Calculated properties

- ZnIn2SnN4 [I-42m]: HSE06 with spin-orbit coupling difference between the direct and fundamental band gaps (HSE06+SOC) 0.00 eV, SOC-induced band gap narrowing (HSE06) 0.00 eV
- Ba2Cr3CoAs4 [C2/m]: r²SCAN heat of formation -0.7 eV atom⁻¹
- triclinic Ca$_{6}$Ti$_{6}$GeF$_{40}$ [#1]: r2SCAN+U calculated E$_{g}$ 5.2 eV
- trigonal LiMg$_{2}$PS [#156]: r²SCAN mean atomic volume 18 Å^3/atom